Simulation summary

We ran rev-vdW-DF2 on Ag₂MoTe₄ in I-42m, No. 121 (remark: without LO-TO splitting) and found that its highest optical phonon frequency at Γ is 255 1/cm.
When BaTaP₂ in R-3m, No. 166 is calculated with DFT-HSE06 (remark: without LO-TO splitting), the highest optical phonon frequency at Γ is 363 1/cm.
When lithium antimony hexafluoride in Fm-3m, No. 225 is calculated with SevenNet-l3i5 (machine-learned potential) (remark: without LO-TO splitting), the highest optical phonon frequency at Γ is 627 1/cm.
We ran rVV10 on C₄H₈N₃O₄As in P1, No. 1 (remark: without LO-TO splitting) and found that its highest optical phonon frequency at Γ is 3423 1/cm.
When Ag₇Cu in Fm-3m, No. 225 is calculated with EAM (force field) (remark: without LO-TO splitting), the highest optical phonon frequency at Γ is 189 1/cm.
We ran DFT-PBEsol on FeCu₇ in I4/mmm, No. 139 (remark: without LO-TO splitting) and found that its highest optical phonon frequency at Γ is 267 1/cm.
When zinc metasilicate in Ibam, No. 72 (-2% uniaxial strain along [001]) is calculated with DFT-PBEsol (remark: without LO-TO splitting), the highest optical phonon frequency at Γ is 1133 1/cm.
We ran SG4 on AgHgPS₂O₂ in C2, No. 5 (remark: without LO-TO splitting) and found that its highest optical phonon frequency at Γ is 1093 1/cm.